At the r2SCAN level, the (001) surface of SrPtCuGa2 (P4/nmm) (ending in half a plane of Sr over Pt and, on the other side, ending in half a plane of Sr over Ga) shows a mean specific surface energy of 1.13 J m-2 and an average of the principal surface stresses (mean of both faces, tension positive) of 0.7 N/m.